Relaxed structures from a DFT study of Cu on In's site at the In core of the 30° Shockley partial in InP (F-43m)

They can include metastable forms and reference structures, such as a clean host or a free molecule. Learned potentials proposed many of the starting structures, and made any amorphous part.

The defect in the perfect supercell (CuIn287P288, charge +2, net moment 1.7 μB), relaxed in r2SCAN with forces of up to 0.18 eV/Å left:
576
Lattice="21.7031 -20.4618 0 21.7031 20.4618 0 0 0 16.707" pbc="T T T"
P 21.702 -17.906 -0.001
In 24.116 -17.052 0
P 24.119 -14.492 0
In 19.295 -13.642 -0.001
In 26.533 -13.639 0.002
P 19.297 -11.082 -0.001
P 26.537 -11.08 0.001
In 14.471 -10.232 -0.001
In 21.71 -10.228 0.001
In 28.951 -10.225 0.002
P 14.472 -7.672 0
P 21.714 -7.669 0.001
In 9.643 -6.824 -0.001
In 16.884 -6.818 0.001
In 24.129 -6.818 0.002
P 9.644 -4.265 0
P 16.882 -4.259 0.001
P 24.121 -4.261 0.002
In 4.819 -3.413 -0.002
In 12.056 -3.411 0.001
In 19.293 -3.405 0.002
In 26.534 -3.411 0
P 4.819 -0.854 0
P 12.056 -0.851 0.002
P 26.53 -0.854 0
P 19.291 -0.846 0.002
In 7.233 -0.001 0.001
In 14.467 0.003 0.002
In 21.704 0.003 0.001
P 7.234 2.559 0.002
P 14.467 2.565 0.003
P 21.703 2.561 0.001
In 9.645 3.412 0.003
In 16.877 3.422 0.001
In 24.115 3.411 0
P 9.647 5.974 0.005
P 16.873 5.985 -0.002
P 24.113 5.969 -0.001
In 12.057 6.828 0.004
In 19.289 6.828 -0.001
P 12.058 9.391 0.005
In 34.991 -6.848 2.048
In 20.5 -17.05 2.088
P 20.501 -14.492 2.087
P 27.731 -14.496 2.091
In 15.678 -13.643 2.086
In 22.914 -13.639 2.089
P 15.679 -11.084 2.086
P 22.917 -11.08 2.088
P 30.144 -11.085 2.094
In 10.852 -10.235 2.087
In 18.091 -10.229 2.088
In 25.33 -10.228 2.09
P 10.852 -7.676 2.088
P 18.093 -7.67 2.089
P 25.344 -7.67 2.085
P 32.562 -7.672 2.098
In 13.264 -6.822 2.088
In 20.506 -6.816 2.09
In 27.763 -6.82 2.081
P 6.023 -4.267 2.087
P 13.263 -4.262 2.089
P 20.501 -4.257 2.091
P 27.744 -4.264 2.087
P 34.966 -4.279 2.084
In 8.436 -3.413 2.088
In 15.674 -3.408 2.09
In 22.914 -3.407 2.09
In 30.159 -3.422 2.082
In 37.37 -3.416 2.084
P 1.2 -0.855 2.086
P 8.437 -0.855 2.089
P 30.151 -0.863 2.083
P 37.378 -0.856 2.084
P 15.673 -0.848 2.09
P 22.911 -0.85 2.09
In 3.613 -0.002 2.088
In 10.849 -0.001 2.09
In 18.085 0.007 2.09
In 25.323 0 2.088
In 32.567 -0.033 2.071
In 39.787 0 2.087
P 32.563 2.534 2.077
P 3.615 2.555 2.089
P 10.849 2.559 2.091
P 18.082 2.568 2.089
P 25.321 2.558 2.089
P 39.791 2.558 2.086
In 6.027 3.408 2.091
In 13.26 3.413 2.091
In 20.497 3.415 2.089
In 27.733 3.406 2.086
In 34.969 3.401 2.084
P 13.259 5.975 2.092
P 20.493 5.973 2.088
P 27.733 5.965 2.087
P 34.97 5.962 2.084
In 8.439 6.82 2.094
In 15.663 6.843 2.081
In 22.907 6.821 2.087
In 30.145 6.813 2.086
P 15.654 9.408 2.072
P 22.903 9.38 2.085
P 30.145 9.372 2.086
In 10.852 10.235 2.095
In 18.071 10.24 2.083
In 25.316 10.228 2.086
P 18.039 12.796 2.058
P 25.31 12.786 2.084
In 20.463 13.642 2.071
In 27.725 13.636 2.086
P 20.483 16.198 2.082
In 22.9 17.05 2.084
P 21.703 -17.903 4.176
In 24.115 -17.051 4.178
P 16.885 -14.491 4.175
P 24.116 -14.494 4.178
In 19.297 -13.638 4.176
In 26.527 -13.642 4.179
P 12.062 -11.087 4.174
P 19.298 -11.079 4.176
P 26.529 -11.084 4.18
In 14.473 -10.231 4.175
In 21.711 -10.227 4.177
In 28.94 -10.232 4.182
P 14.474 -7.672 4.177
P 21.717 -7.668 4.176
P 28.944 -7.675 4.181
In 9.641 -6.825 4.176
In 16.886 -6.817 4.178
In 24.132 -6.818 4.175
In 31.356 -6.823 4.181
P 9.642 -4.266 4.177
P 16.883 -4.258 4.179
P 24.123 -4.261 4.178
P 31.354 -4.266 4.178
P 38.58 -4.263 4.172
In 4.816 -3.414 4.175
In 12.054 -3.412 4.177
In 19.294 -3.404 4.179
In 26.535 -3.412 4.176
In 33.766 -3.419 4.168
P 4.818 -0.856 4.176
P 12.055 -0.853 4.178
P 26.532 -0.855 4.176
P 33.766 -0.86 4.171
P 40.994 -0.852 4.174
P 19.291 -0.844 4.18
In -0.002 0.001 4.176
In 7.23 -0.003 4.178
In 14.466 0.003 4.178
In 21.705 0.004 4.179
In 28.944 -0.007 4.172
In 36.175 -0.002 4.173
P 7.232 2.555 4.178
P 14.466 2.562 4.179
P 21.702 2.562 4.179
P 28.943 2.551 4.173
P 36.176 2.557 4.173
In 9.642 3.408 4.18
In 16.874 3.422 4.175
In 24.115 3.411 4.178
In 31.356 3.395 4.168
In 38.587 3.412 4.174
P 9.644 5.966 4.181
P 16.87 5.984 4.172
P 24.112 5.969 4.177
P 31.355 5.956 4.171
In 12.053 6.822 4.182
In 19.285 6.827 4.174
In 26.526 6.817 4.176
In 33.764 6.816 4.173
P 12.056 9.379 4.182
P 19.281 9.385 4.171
P 26.523 9.376 4.175
In 14.466 10.236 4.179
In 21.694 10.234 4.172
In 28.936 10.223 4.175
P 14.462 12.791 4.173
P 21.68 12.791 4.162
P 28.931 12.783 4.176
In 16.871 13.64 4.17
In 24.098 13.64 4.168
P 24.105 16.197 4.173
In 19.286 17.053 4.174
In 20.5 -17.049 6.264
P 20.5 -14.491 6.264
P 27.732 -14.495 6.267
In 15.68 -13.639 6.263
In 22.912 -13.639 6.266
P 15.681 -11.08 6.264
P 22.914 -11.081 6.266
P 30.145 -11.085 6.269
In 10.853 -10.236 6.263
In 18.093 -10.226 6.265
In 25.325 -10.23 6.268
P 10.851 -7.677 6.264
P 18.097 -7.668 6.266
P 25.33 -7.673 6.269
P 32.556 -7.674 6.271
In 13.263 -6.822 6.264
In 20.511 -6.815 6.267
In 27.741 -6.82 6.27
In 34.965 -6.819 6.264
P 6.022 -4.268 6.264
P 13.262 -4.262 6.266
P 20.503 -4.257 6.268
P 27.739 -4.264 6.268
P 34.968 -4.263 6.26
In 8.434 -3.415 6.265
In 15.673 -3.407 6.266
In 22.917 -3.408 6.268
In 30.149 -3.412 6.265
In 37.378 -3.41 6.26
P 1.204 -0.852 6.263
P 8.436 -0.857 6.266
P 22.913 -0.851 6.267
P 30.149 -0.855 6.264
P 37.38 -0.852 6.261
P 15.672 -0.847 6.268
In 3.616 -0.001 6.265
In 10.847 -0.002 6.267
In 18.082 0.011 6.268
In 25.326 -0.002 6.266
In 32.56 -0.006 6.26
In 39.79 0.003 6.262
P 3.617 2.557 6.265
P 10.849 2.556 6.268
P 18.079 2.573 6.268
P 25.323 2.556 6.265
P 32.561 2.552 6.261
P 39.791 2.56 6.263
In 6.027 3.409 6.267
In 13.258 3.411 6.268
In 20.494 3.417 6.266
In 27.736 3.404 6.263
In 34.971 3.41 6.261
P 13.26 5.969 6.269
P 20.49 5.975 6.265
P 27.734 5.963 6.263
P 34.972 5.968 6.263
In 8.439 6.82 6.268
In 15.669 6.825 6.268
In 22.904 6.823 6.264
In 30.148 6.808 6.262
P 15.67 9.382 6.269
P 22.899 9.382 6.263
P 30.146 9.369 6.263
In 10.853 10.231 6.27
In 18.08 10.234 6.264
In 25.313 10.229 6.262
P 18.08 12.791 6.259
P 25.303 12.787 6.261
In 20.49 13.644 6.26
In 27.72 13.636 6.262
P 20.494 16.2 6.261
In 22.905 17.053 6.263
P 38.582 -4.262 8.348
In 33.767 -3.414 8.35
P 33.766 -0.856 8.35
P 40.995 -0.85 8.35
In 36.176 0.001 8.348
In 28.936 10.223 8.35
In 16.875 13.642 8.349
In 19.288 17.054 8.348
P 21.705 -17.902 8.352
In 24.116 -17.05 8.353
P 16.886 -14.49 8.352
P 24.117 -14.492 8.354
In 19.298 -13.637 8.353
In 26.529 -13.641 8.355
P 12.061 -11.086 8.352
P 19.299 -11.079 8.354
P 26.531 -11.083 8.356
In 14.473 -10.231 8.352
In 21.712 -10.226 8.355
In 28.943 -10.231 8.357
P 14.473 -7.672 8.354
P 21.719 -7.668 8.359
P 28.95 -7.674 8.36
In 9.641 -6.825 8.351
In 16.885 -6.817 8.354
In 24.134 -6.817 8.362
In 31.362 -6.821 8.362
P 9.642 -4.266 8.354
P 16.882 -4.258 8.355
P 24.124 -4.261 8.358
P 31.356 -4.264 8.354
In 4.818 -3.413 8.353
In 12.054 -3.412 8.354
In 19.293 -3.403 8.355
In 26.537 -3.411 8.359
P 4.82 -0.855 8.353
P 12.055 -0.852 8.356
P 26.533 -0.854 8.356
P 19.291 -0.844 8.355
In 0 0.003 8.351
In 7.231 -0.002 8.354
In 14.465 0.004 8.356
In 21.704 0.004 8.354
In 28.945 -0.006 8.355
P 7.233 2.556 8.355
P 14.465 2.564 8.358
P 21.702 2.562 8.354
P 28.943 2.552 8.354
P 36.177 2.559 8.35
In 9.643 3.41 8.355
In 16.874 3.424 8.361
In 24.115 3.411 8.352
In 31.356 3.396 8.355
In 38.587 3.413 8.35
P 9.645 5.968 8.356
P 16.87 5.987 8.366
P 24.112 5.969 8.351
P 31.355 5.957 8.353
In 12.054 6.824 8.356
In 19.285 6.827 8.356
In 26.526 6.817 8.351
In 33.764 6.816 8.351
P 12.057 9.381 8.358
P 19.282 9.385 8.356
P 26.523 9.376 8.35
In 14.467 10.239 8.358
In 21.695 10.234 8.354
P 14.465 12.794 8.356
P 21.684 12.791 8.357
P 28.931 12.783 8.35
In 24.101 13.64 8.354
P 24.108 16.197 8.352
In 20.502 -17.048 10.44
P 20.503 -14.49 10.441
P 27.734 -14.493 10.443
In 15.679 -13.642 10.44
In 22.916 -13.637 10.442
P 15.679 -11.083 10.442
P 22.919 -11.079 10.445
P 30.148 -11.081 10.445
In 10.852 -10.235 10.439
In 18.091 -10.228 10.442
In 25.333 -10.226 10.445
In 32.559 -10.222 10.447
P 10.851 -7.676 10.441
P 18.093 -7.669 10.443
P 32.574 -7.667 10.447
In 13.263 -6.822 10.441
In 20.506 -6.815 10.444
P 6.024 -4.267 10.441
P 13.262 -4.262 10.443
P 20.501 -4.257 10.444
P 27.746 -4.263 10.449
P 34.969 -4.27 10.435
In 8.436 -3.413 10.442
In 15.673 -3.408 10.443
In 22.914 -3.407 10.445
In 30.162 -3.419 10.449
In 37.374 -3.41 10.434
P 1.203 -0.853 10.44
P 8.438 -0.854 10.443
P 30.151 -0.861 10.445
P 37.38 -0.851 10.437
P 15.673 -0.847 10.444
P 22.911 -0.85 10.443
In 3.616 0 10.441
In 10.849 0.001 10.444
In 18.084 0.008 10.444
In 25.323 0 10.443
In 32.567 -0.027 10.449
In 39.79 0.003 10.436
P 32.563 2.538 10.445
P 3.617 2.557 10.442
P 10.851 2.561 10.445
P 18.083 2.568 10.446
P 25.322 2.558 10.441
P 39.793 2.561 10.439
In 6.029 3.41 10.442
In 13.26 3.417 10.446
In 20.497 3.415 10.443
In 27.734 3.406 10.441
In 34.969 3.404 10.439
P 13.259 5.98 10.448
P 20.494 5.973 10.443
P 27.733 5.965 10.44
P 34.971 5.964 10.441
In 8.442 6.823 10.443
In 22.907 6.822 10.441
In 30.145 6.813 10.439
P 22.904 9.38 10.441
P 30.144 9.372 10.44
In 18.073 10.241 10.444
In 25.316 10.228 10.439
P 25.311 12.787 10.441
In 20.471 13.644 10.447
In 27.725 13.636 10.44
P 20.489 16.2 10.439
In 22.904 17.052 10.44
P 25.35 -7.669 10.453
In 27.771 -6.819 10.46
In 35.004 -6.835 10.481
In 15.663 6.85 10.457
P 15.653 9.416 10.468
P 18.051 12.797 10.456
P 21.704 -17.903 12.529
In 24.118 -17.05 12.53
P 16.884 -14.496 12.529
P 24.121 -14.49 12.532
In 19.296 -13.641 12.529
In 26.535 -13.637 12.532
P 12.06 -11.087 12.529
P 19.298 -11.082 12.531
P 26.541 -11.078 12.535
In 14.471 -10.232 12.529
In 21.711 -10.227 12.531
In 28.956 -10.222 12.537
P 14.471 -7.672 12.53
P 21.715 -7.669 12.533
In 9.643 -6.824 12.529
In 16.883 -6.818 12.531
In 24.129 -6.817 12.534
P 9.644 -4.265 12.53
P 16.881 -4.259 12.532
P 24.121 -4.26 12.533
P 31.372 -4.272 12.537
P 38.57 -4.267 12.525
In 4.82 -3.412 12.529
In 12.055 -3.411 12.531
In 19.293 -3.405 12.532
In 26.534 -3.411 12.534
P 4.821 -0.854 12.53
P 12.056 -0.85 12.532
P 26.53 -0.853 12.531
P 33.774 -0.896 12.539
P 40.99 -0.855 12.526
P 19.291 -0.846 12.532
In -0.001 0 12.528
In 7.234 0.001 12.531
In 14.467 0.004 12.532
In 21.704 0.003 12.531
In 28.943 -0.006 12.531
In 36.172 -0.011 12.528
P 7.236 2.561 12.532
P 14.467 2.566 12.533
P 21.703 2.561 12.531
P 28.94 2.553 12.529
P 36.175 2.55 12.528
In 9.647 3.415 12.533
In 16.877 3.423 12.534
In 24.115 3.411 12.53
In 31.353 3.398 12.528
In 38.586 3.406 12.527
P 9.65 5.977 12.533
P 16.873 5.986 12.537
P 24.114 5.969 12.529
P 31.353 5.959 12.528
In 12.059 6.836 12.536
In 19.289 6.829 12.531
In 26.526 6.818 12.528
In 33.762 6.815 12.527
P 12.06 9.4 12.54
P 19.282 9.386 12.531
P 26.524 9.376 12.528
In 21.695 10.231 12.529
In 28.936 10.225 12.528
P 21.685 12.789 12.53
P 28.934 12.784 12.529
In 16.791 13.635 12.536
In 24.102 13.64 12.529
P 24.108 16.197 12.528
In 19.283 17.049 12.526
P 29 -7.666 12.551
In 31.447 -6.833 12.585
In 33.809 -3.475 12.57
In 14.448 10.329 12.554
P 14.335 12.896 12.69
In 20.494 -17.059 14.617
P 20.498 -14.498 14.618
P 27.746 -14.481 14.621
In 15.678 -13.644 14.617
In 22.912 -13.642 14.619
P 15.678 -11.084 14.617
P 22.916 -11.082 14.62
P 30.177 -11.053 14.624
In 10.852 -10.235 14.617
In 18.091 -10.229 14.618
In 25.33 -10.229 14.621
In 32.594 -10.158 14.629
P 10.852 -7.675 14.618
P 18.092 -7.67 14.619
P 25.341 -7.671 14.621
P 32.794 -7.594 14.636
In 13.263 -6.822 14.618
In 20.505 -6.816 14.62
In 27.76 -6.822 14.622
Cu 35.001 -6.84 14.616
P 34.969 -4.51 14.606
P 6.024 -4.266 14.618
P 13.263 -4.262 14.62
P 20.5 -4.258 14.62
P 27.743 -4.264 14.621
In 37.319 -3.466 14.608
In 8.437 -3.413 14.618
In 15.674 -3.408 14.62
In 22.913 -3.408 14.62
In 30.161 -3.422 14.62
P 1.203 -0.852 14.617
P 8.438 -0.853 14.62
P 22.91 -0.85 14.62
P 30.15 -0.861 14.618
P 37.361 -0.89 14.613
P 15.674 -0.847 14.621
In 3.619 0.002 14.618
In 10.85 0 14.62
In 18.085 0.007 14.62
In 25.323 0 14.619
In 32.565 -0.023 14.616
In 39.777 -0.022 14.615
P 32.561 2.54 14.616
P 39.783 2.542 14.616
P 3.621 2.562 14.619
P 10.851 2.562 14.621
P 18.083 2.568 14.621
P 25.321 2.558 14.618
In 6.036 3.418 14.62
In 13.262 3.415 14.621
In 20.497 3.415 14.619
In 27.733 3.407 14.617
In 34.968 3.402 14.615
P 13.261 5.98 14.623
P 20.495 5.973 14.619
P 27.733 5.965 14.617
P 34.969 5.963 14.616
In 8.459 6.841 14.623
In 15.665 6.848 14.622
In 22.908 6.821 14.617
In 30.145 6.813 14.616
P 15.653 9.415 14.623
P 22.904 9.379 14.617
P 30.145 9.373 14.617
In 18.072 10.241 14.617
In 25.317 10.228 14.616
P 18.044 12.798 14.612
P 25.311 12.787 14.616
In 20.468 13.642 14.614
In 27.726 13.637 14.617
P 20.485 16.198 14.614
In 22.905 17.052 14.616
P 14.316 12.877 16.547
P 16.883 -14.498 16.704
P 12.06 -11.087 16.705
P 28.987 -7.669 16.699
In 31.43 -6.841 16.669
P 31.367 -4.278 16.703
P 38.561 -4.271 16.697
In 33.806 -3.491 16.652
P 33.775 -0.906 16.688
P 40.987 -0.858 16.704
In 28.942 -0.006 16.704
In 36.17 -0.017 16.7
P 36.173 2.546 16.702
P 28.94 2.552 16.705
In 31.353 3.397 16.703
In 38.584 3.404 16.704
P 31.353 5.958 16.704
In 26.526 6.818 16.705
In 33.762 6.815 16.705
P 19.282 9.385 16.704
P 26.524 9.376 16.705
In 21.695 10.23 16.704
In 28.937 10.225 16.705
In 14.446 10.316 16.698
P 21.683 12.789 16.699
P 28.934 12.784 16.705
In 16.777 13.631 16.677
In 24.101 13.639 16.702
P 24.106 16.197 16.704
In 19.277 17.046 16.7
In 21.699 20.459 16.705
